a single Hf adatom at a close-packed step of fcc Co(100) by RPBE (remark: the adatom is metastable, as it's lower once it enters or rearranges the surface) -> total-energy difference, adatom at the base of the step minus adatom on the terrace -0.552 eV
isolated Ag(ads) at step B (triangular microfacet) of Au(111) by PBEsol -> total-energy difference, adatom at the base of the step minus adatom on the terrace -0.572 eV
isolated Mg(ads) at step B (triangular microfacet) of Al(111) by r²SCAN+rVV10 -> total-energy difference, adatom at the base of the step minus adatom on the terrace -0.671 eV